CsLi2Ba2MgF9 (P63/mmc), species: F2 by r²SCAN => reaction energy for F<sub>2</sub> evolution 11.58 eV per molecule, first-step weight loss due to F<sub>2</sub> release 2.3 %
SrCuF<sub>4</sub> (I4/mcm, No. 140), species: F2 by r²SCAN => reaction energy for F<sub>2</sub> evolution 5.61 eV per molecule, first-step weight loss due to F<sub>2</sub> release 16.7 %
PbGeF<sub>8</sub> (R-3, No. 148) by r²SCAN => reaction energy for F<sub>2</sub> evolution 1.46 eV per molecule, first-step weight loss due to F<sub>2</sub> release 8.8 %
MnF<sub>4</sub> (Cmce, No. 64) by r²SCAN+U => reaction energy for F<sub>2</sub> evolution 2.15 eV per molecule, first-step weight loss due to F<sub>2</sub> release 14.5 %